Q: What does DFT-LDA give for a freestanding sheet of 3R-tungsten disulphide (space group R3m) (4 layers) (remark: doubtful)?
A: The E_vac − E_CBM is 4.35 eV.

Task: estimate the HSE06 hybrid DFT result for the (11-20) facet of cesium thallium zinc antimonide (CsTlZn2Sb2) (space group P-3m1) (4.5 Å film).
Answer: E_vac − E_CBM 2.51 eV

Q: What does SCAN+rVV10 give for a slab model of the (110) surface of rubidium scandium oxide (RbScO2) (about 10 Å thick (on the ordered crystal's own axes))?
A: The E_vac − E_CBM is 1.34 eV.

Q: What does r2SCAN+D3(BJ)-ATM give for the (010) facet of Al3AsGa2Sb4 (space group Cm) (6.4 Å film)?
A: The E_vac − E_CBM is 4.76 eV.

Task: estimate the r2SCAN+SOC result for a freestanding sheet of S2Se3TeZr3.
Answer: E_vac − E_CBM 5.08 eV

Q: What does DFT (PBEsol) give for the (11-20) facet of potassium chromium osmium oxide (KCrOsO6) (space group P312) (10.2 Å film) (remark: not the ground state)?
A: The E_vac − E_CBM is 5.48 eV.

Task: estimate the r2SCAN+D3(BJ) result for the (010) facet of CdCu2GeSSe3 (space group Cm) (4.0 Å film).
Answer: E_vac − E_CBM 3.99 eV

Task: estimate the r2SCAN+rVV10 result for the (11-20) facet of Pb3Se2Te (space group P-3m1) (4.4 Å film).
Answer: E_vac − E_CBM 3.26 eV

Q: What does HSE06 hybrid DFT give for the (001) surface of RaAg2SiSe4 (space group I222) (4.2 Å film)?
A: The E_vac − E_CBM is 3.03 eV.

Q: What does HISS give for the (11-20) facet of CF2N2Sr2 (space group P-3m1) (10.0 Å film)?
A: The E_vac − E_CBM is 0.84 eV.

Task: estimate the PBEsol+D3(BJ) result for the (11-20) surface of KZnP (space group P63/mmc) (6.1 Å film).
Answer: E_vac − E_CBM 2.66 eV

Task: estimate the DFT (PBEsol) result for the (100) surface of Pb3Sn2SeTe4 (space group Imm2) (4.5 Å film).
Answer: E_vac − E_CBM 3.66 eV

Task: estimate the r2SCAN+rVV10 result for the (11-20) facet of barium rhenium fluoride (BaReF6) (space group R-3m) (3.7 Å film).
Answer: E_vac − E_CBM 3.22 eV

Q: What does DFT (PBEsol) give for a P_Se center in a sheet of HfPtS3Se (16.7% P) (remark: doubtful)?
A: The E_vac − E_CBM is 5.53 eV.

Q: What does DFT (PBEsol) give for the (010) facet of sodium thallium iodide (Na4TlI5) (space group Immm) (13.2 Å film)?
A: The E_vac − E_CBM is 2.12 eV.

Task: estimate the HSE06 hybrid DFT result for the (11-20) facet of cesium thallium telluride (CsTlTe) (space group P3m1) (14.9 Å film).
Answer: E_vac − E_CBM 1.71 eV